Computed values

With r2SCAN meta-GGA, we obtain for an O atom (bonded to 1 In and 2 Ga; to 2 Ga without the defect; 2.81 Å from the defect) at an O vacancy holding one H (charge +1; as H on metal; the missing O was bonded to 1 In and 2 Ga; nearest metals Ga at 1.8 Å, Ga at 2.0 Å, In at 2.5 Å, In at 3.2 Å and Zn at 3.2 Å) in amorphous InGaZnO4 quenched at 270 K/ps (remark: not checked against measurements; a learned potential made the glass; includes a lasting rearrangement of the glass; without the cell's charged background, about 0.2 eV higher per unit of positive charge; with the core hole its sign may differ) an initial-state oxygen 1s core-electron binding energy minus its mean value in the film without defects of 0.07 eV and an O 1s binding energy shift in the initial-state approximation, relative to the same atom without the defect of -0.14 eV.
Calculations on the reaction O2 → O* + O* (dissociative adsorption) on bare Ru(0001) (1.01 nm² cell) with RPBE//r2SCAN+rVV10 (remark: not checked against measurements) yield an adsorption energy before reaction, E(adsorbed) − E(separated) of -1.51 eV, an E_rxn (product vs. separated reactants) of -4.30 eV and an energy change from the separated reactants to the product, at the best site located of -4.78 eV.
With harmonic transition-state theory on optB88-vdW//rev-vdW-DF2, we obtain for the reaction Al(CH3)3I* + TiI3* → Al(CH3)2I* + Ti(CH3)I3* on the Al-terminated Al3Ti(110) surface (remark: the same calculation in rev-vdW-DF2 missed its lab check on barriers; only an estimate, as no saddle converged) a log10 of the site-normalized forward rate constant in s⁻¹ at unit coverages, 200 °C of 7.4, a log10 of the site-normalized forward rate constant in s⁻¹ at unit coverages, 300 °C of 8.3 and a log10 of the site-normalized forward rate constant in s⁻¹ at unit coverages, 400 °C of 8.9.
With r2SCAN meta-GGA, we obtain for an O atom (bonded to 3 In and 1 Zn; 2.45 Å from the defect) at an O vacancy (charge +2; the missing O was bonded to 4 In and 1 Zn; nearest metals Zn at 2.2 Å, In at 2.5 Å, In at 2.6 Å, In at 2.7 Å and In at 2.8 Å) in amorphous In-Zn oxide (In:Zn = 5:1) (remark: not checked against measurements; a learned potential made the glass; without the cell's charged background, about 0.2 eV higher per unit of positive charge; with the core hole its sign may differ) an initial-state oxygen 1s core-electron binding energy minus its mean value in the film without defects of 0.18 eV and an O 1s binding energy shift in the initial-state approximation, relative to the same atom without the defect of 0.53 eV.
Calculations on polar orthorhombic HfO2 (space group Pca2_1) with 6.25% of the cations replaced by La and 6.25% by Ta ((001) film at +2% biaxial strain, one quasi-random Hf28La2Ta2O64 cell) with DFT (PBEsol) (remark: not checked against measurements) yield a cell length a of 5.356 angstrom, a b lattice parameter of 5.158 angstrom and a c-axis lattice parameter of 5.018 angstrom.
Calculations on the reaction Si3H8(g) + H* → SiH3* + Si2H6(g) (exchange with a surface group; the molecule's Si atom gives one of its own H atoms to the leaving group, and takes the surface's) at a surface Si atom on H-terminated Si(001)-(2×1) under −3.0% biaxial strain (2.22 nm² cell) with transition-state theory on ωB97M-V//r2SCAN+rVV10 (remark: not checked against measurements; a higher saddle may lie on the way; a lower path may exist) yield a log10[k(800 °C)/s⁻¹], starting from the adsorbed state of 3.8 and a log10[k(1000 °C)/s⁻¹], starting from the adsorbed state of 5.3.
Calculations on atomic F adsorbed on α-cristobalite SiO2(101) with 4.9 OCH3 per nm² (coverage 0.61 per nm²) with r2SCAN+rVV10 (remark: distant slab atoms move, so it may depend on the cell's size; at best metastable, as a reacted form is lower in r2SCAN+rVV10) yield a net Bader charge of the adsorbate of -0.85 e, a vacuum-level change caused by the adsorbate of -0.05 eV and an absolute Hirshfeld spin moment of the adsorbate of 0.03 Bohr magnetons.
Calculations on one impact of a neutral 14.3 eV Xe atom on clean Pt(111) surface (incident at 45° from the normal, on a line that passes 1.37 Å from Pt at the top and 0.74 Å from Pt at the top, slab at 0 K, depths below the host's highest atom, negative above it) with r2SCAN molecular dynamics (remark: one trajectory, not a mean) yield a projectile kinetic energy at 83.8 fs of 8.01 eV, a projectile kinetic energy at 91.5 fs of 7.41 eV, a projectile kinetic energy at 147.8 fs of 8.54 eV, a projectile kinetic energy at 202.4 fs of 8.76 eV, a projectile kinetic energy at 238.6 fs of 8.76 eV and a projectile kinetic energy at 293 fs of 8.70 eV.
Calculations on the gas-phase dissociative ionization e⁻ + NiCl2(cod) → NiCl(cod)⁺ + Cl + 2 e⁻ (cod: 1,5-cyclooctadiene) with B2GP-PLYP-D3(BJ)//ωB97X-D3(BJ) (remark: not checked against measurements; a ground state's spin is unsure) yield a thermochemical reaction threshold ΔE(0 K) of 10.03 eV.
Calculations on an O atom (bonded to 1 In and 3 Zn; 2.70 Å from the defect) at interstitial H (charge +1; as a hydroxyl; nearest metals Zn at 2.3 Å, In at 2.5 Å, Zn at 2.7 Å, Zn at 2.7 Å and Zn at 2.8 Å) in indium zinc oxide (amorphous, 1 In per 3 Zn) with HSE06 on r2SCAN geometries (remark: such values missed their lab check; a learned potential made the glass; includes a lasting rearrangement of the glass) yield a ¹⁷O QCC (C_Q) of -1.09 MHz.
Calculations on the reaction CHNH* → CNH* + H* on δ-Ni2Si(100) with non-spin-polarized r2SCAN+rVV10//rev-vdW-DF2 in VASP (remark: the same calculation in rev-vdW-DF2 missed its lab check; these minima needn't be the lowest) yield an ETS − E_min, with min the local minimum just before the transition state of 0.054 eV and an ETS − E(local minimum just after the TS) of 0.374 eV.
Calculations on interstitial Si in 3C-SiC [F-43m] (3C polytype, charge +1, spin 1/2, about Cs symmetry, nucleus: C with 4 Si at 1.89 to 1.91 Å, 2.68 Å from the atom with the most spin, mean of 2 alike) with r2SCAN on HSE06 geometries (remark: this charge is never the stable one; the state is in doubt; in a test radical the isotropic part was over 25% off the all-electron value) yield an A_iso(¹³C) of 25.2 MHz and a dipolar part of the ¹³C hyperfine interaction, (A∥ − A_iso)/2 of 3.80 MHz.
With HSE06-D3(BJ)//r2SCAN+rVV10, we obtain for the reaction Hf* + THF(g) → Hf(THF)* at a top Hf atom (originally bonded to 4 O and 3 Cl) on chlorinated monoclinic HfO2(-111), with 9.2 Cl per nm² (1.31 nm² cell) (remark: not checked against measurements; includes the strain of a crowded layer; may include a rearrangement of the surface) an energy of reaction for ligand uptake of -1.19 eV.
Calculations on NiAl (nickel monoaluminide) [Pm-3m, No. 221] (in compression along [100], other stresses relaxed) with r2SCAN meta-GGA (remark: past the first instability in r2SCAN) yield a transverse strain ε⊥ orthogonal to [010] and the load under an applied compressive strain of 12% of 4.7 %, a transverse strain ε⊥ orthogonal to [010] and the load under an applied compressive strain of 14% of 5.4 %, a transverse strain ε⊥ orthogonal to [010] and the load under an applied compressive strain of 16% of 6.0 %, a transverse strain ε⊥ orthogonal to [010] and the load under an applied compressive strain of 18% of 6.7 %, a transverse strain ε⊥ orthogonal to [010] and the load under an applied compressive strain of 20% of 7.3 % and a transverse strain ε⊥ orthogonal to [010] and the load under an applied compressive strain of 22% of 8.0 %.
Calculations on an O vacancy near the o-Hf0.5Zr0.5O2(100)/a-SiO2 interface (1.8 Å into the amorphous SiO2 from interface 1, total charge 0, reaction: Si-Si + H2 → Si-H + H-Si) with RPBE + transition-state theory with a kT/h prefactor (remark: one path at one site in one model; the products have a lower arrangement; not checked against measurements) yield a decadic logarithm of the ZPVE-corrected rate constant of the reverse reaction in s⁻¹ at 125 °C of -8.7 and a decadic logarithm of the ZPVE-corrected rate constant of the reverse reaction in s⁻¹ at 400 °C of 0.4.
With HSE06 + one-dimensional multiphonon theory, we obtain for an oxygen-site vacancy (V_O) in hexagonal lanthana (on the O site with 6 La neighbours at a mean 2.73 Å, net spin 0 μB at charge 0 and 1 μB at charge -1) (remark: one charge is never the lowest (negative U); from an extrapolated curve; such values missed their lab check badly, and real capture can be far faster) a σn (direct multiphonon, 300 K, q = 0) of 2.4e-16 cm², a σn (direct multiphonon, 150 K, q = 0) of 2.4e-17 cm², a σn (direct multiphonon, 450 K, q = 0) of 6.8e-16 cm², a direct multiphonon electron capture coefficient at 300 K for the defect in charge state 0 of 2.8e-09 cm³/s and a thermal activation energy of σn near 300 K, electron capture at q = 0 of 0.08 eV.
Calculations on the gas-phase reaction SeMeEt → SeMe + Et with a collision-limit estimate on r2SCAN-D4//PBE0-D3(BJ) (remark: not checked against measurements) yield a log₁₀ of the upper-bound high-pressure-limit rate coefficient in s⁻¹ at 200 °C of -7.0, a log₁₀ of the upper-bound high-pressure-limit rate coefficient in s⁻¹ at 300 °C of -2.5 and a log₁₀ of the upper-bound high-pressure-limit rate coefficient in s⁻¹ at 400 °C of 0.7.
Calculations on W(CO)* → W* + CO* on the W(110) surface with harmonic transition-state theory on optB88-vdW//rev-vdW-DF2 (remark: the same calculation in rev-vdW-DF2 missed its lab check on barriers) yield a log10 of the rate constant of the forward reaction in s⁻¹ at 200 °C of 11.8, a log10 of the rate constant of the forward reaction in s⁻¹ at 300 °C of 12.0, a log10 of the rate constant of the forward reaction in s⁻¹ at 400 °C of 12.2 and a lg(k_rev/s⁻¹) at 300 °C, site-normalised, unit coverages of 12.5.
With r2SCAN+rVV10, we obtain for a shorted capacitor of tetragonal (P4mm) BaTiO3 (001) between O-ended RuO2(110) electrodes (11 cation planes thick, ending in BaO, rutile RuO2 strained to fit the film, single domain) (remark: not checked against measurements; an interface reacted; sensitive to spin) an out-of-plane electric field in the film (negative when opposite to the polarization) of -0.2 MV/cm.
With r2SCAN+rVV10//rev-vdW-DF2, we obtain for the reaction SiBrI3* → SiBrI2* + I* on Si-terminated TiSi(210) (axes b < c < a) (remark: the same calculation in rev-vdW-DF2 missed its lab check; an adsorbate has partly split; it probably has a faster way to split; further bonds break past the saddle) a forward activation barrier from the adsorbed reactant of 0.15 eV.
With rev-vdW-DF2, we obtain for the splitting of surface-bound CH3CH2C into surface-bound CH3CHC and one hydrogen adatom on the (001) face of beta-Mo2N terminated by molybdenum and nitrogen (remark: this method missed its lab check) a forward activation barrier from the adsorbed reactant of 0.34 eV.
Calculations on gallium substituting for germanium (Ga_Ge) in zinc-blende GeSi (ordered model, charge -1) with DFT (PBEsol) yield a Ga-Si bond length (4 nearest Si atoms) of 2.38 angstrom and a spring constant along the Ga–Si axis for each of the 4 nearest Si atoms of 7.0 eV/Å².
Calculations on an Al atom (bonded to 2 C and Cl, and to N of the surface) of intact adsorbed AlMe2Cl on β-Si3N4(0001) with 6.0 NH2 and 6.0 NH per nm² (coverage 0.67 per nm²) with r2SCAN+rVV10 yield a minimum bond distance r_min(Al–C) of 1.96 angstrom, a maximum bond distance r_max(Al–C) of 1.97 angstrom, a bond distance R(Al–Cl) of 2.19 angstrom, an Al–N bond length to the surface of 1.99 angstrom and a height along the surface normal, measured from the adsorbate-free slab's topmost heavy atom of 2.0 angstrom.
Experimentally, Ir (fcc, Fm-3m) has a work function of 5.27 eV. With DFT (PBEsol), we obtain for the (401) surface of Ir [Fm-3m] (unreconstructed, vicinal to (100)) (remark: not checked against measurements) an electron work function of 5.35 eV.